Simulation summary

crystal	symmetry	case	theory	remark	result
splitting of surface-bound Si<sub>2</sub>H<sub>6</sub> into adsorbed SiH<sub>3</sub>SiH<sub>2</sub> and one hydrogen adatom on the silicon-terminated (111) face of CoSi<sub>2</sub> precovered with 9.9 chlorine atoms per square nanometer	-	1.12 nm² cell	r2SCAN+rVV10//rev-vdW-DF2	the same calculation in rev-vdW-DF2 missed its lab check on clean surfaces' barriers; the layer has a lower arrangement that the search missed; the surface itself rearranges; the layer rearranges into a higher form than its reference, and a lower one may exist; may include a further rebuilding of the surface; a lower path may have been missed	saddle-point energy with respect to the gaseous reactant 1.81 eV
amorphous gallium zinc oxide with an atomic Ga:Zn ratio of 1:2	-	Ga atom (bonded to 4 O; 3.92 Å from the defect) at an O vacancy holding one H (charge -1; as H on metal; the missing O was bonded to 4 Zn; nearest metals Zn at 1.8 Å, Zn at 1.8 Å, Zn at 2.0 Å, Zn at 2.2 Å and Ga at 3.1 Å)	HSE06 on r2SCAN geometries	such values missed their lab check; a learned potential made the glass; it may ionize in a larger cell; metals trap two of the electrons, and in HSE06 such forms are almost never as stable as charge +1	⁷¹Ga quadrupole coupling constant (C_Q) 14.4 MHz
oxygen vacancy near the SiO<sub>2</sub>/GaN(1-100) interface	-	0.7 Å into the amorphous SiO2 from interface 1, at a site bonded to 1 Ga + 1 Si	HISS	one site in one model; the same calculation in HSE06 missed its lab check	defect effective U parameter centered on charge state +1 1.09 eV
adsorbed ruthenium cluster of 4 atoms on clean monoclinic WO<sub>3</sub>(001)	-	lowest form found, unreacted with the surface	r2SCAN+rVV10	this method missed its lab check; an atom lies within the surface; the flat form isn't level	single-atom removal energy, referenced to an isolated adatom on the surface 1.79 eV
isolated Ga atom adsorbed on the basal plane of single-layer 1T-SnS<sub>2</sub>	-	-	HSE06//r2SCAN+rVV10	the same calculation in r2SCAN+rVV10 missed its lab check on barriers; the program warned about an electronic state; may depend on the cell and k-mesh	activation energy for adatom hopping along the easiest direction 0.122 eV
TaSi<sub>2</sub>	P6<sub>2</sub>22	interstitial oxygen (O<sub>i</sub>) diffusion, in the fastest direction, within the (001) plane	r2SCAN+rVV10 + harmonic transition-state theory on rescaled r2SCAN geometries and vibrations	not checked against measurements; reaching this path from the most stable site may cost more	log10 diffusivity (m²/s, T = 100 °C) -13.3; log10 diffusivity (m²/s, T = 400 °C) -10.4; log10 diffusivity (m²/s, T = 800 °C) -9.1; diffusion E<sub>a</sub> (local Arrhenius slope, 400 °C) 0.47 eV; common logarithm of the diffusion frequency factor D₀ in m²/s at 400 °C -6.8
silanol-terminated SiO<sub>2</sub>(101) in the α-cristobalite structure, α<sub>OH</sub> = 4.9 OH/nm² (single silanols only)	-	reaction O-WCl4* + Si2H6 → O-WHCl3* + SiH2(SiH3)Cl (ligand swap with a co-reactant; following O-H* + WCl5 → O-WCl4* + HCl; the grafted W is bonded to one O and one OH of the surface), 1.63 nm² cell	RPBE//r2SCAN+rVV10	not checked against measurements; the reference surface relaxed to a lower form	activation barrier relative to the adsorbed state 0.58 eV; TS energy vs. separated reactants 0.81 eV; reverse barrier height with respect to the products in their adsorbed state 0.46 eV; overall activation energy, largest rise from any state to a later one, with desorption included 0.81 eV
Ta–O bond cleavage in TaO(OH)<sub>2</sub>-OTaO(OH)<sub>2</sub> (a cluster model of Ta<sub>2</sub>O<sub>5</sub>) by F⁻ in aqueous solution	-	6 further explicit waters, etchant at 1 mol/L, a path on which the metal first binds the new group	PBE0-D3(BJ)/SMD//B3LYP-D4	this method missed its lab check; the change with temperature is unreliable; the metal has fewer neighbors than in many solids, so may react far more easily than its film; the metal may hold too few waters; ωB97M-V's barriers on metals are below measured ones; forms with a further bridge, which can be much lower, were left out	decadic logarithm of the Eyring–Polanyi rate per bond in s⁻¹ at 80 °C with etchant at 1 mol dm⁻³ 6.2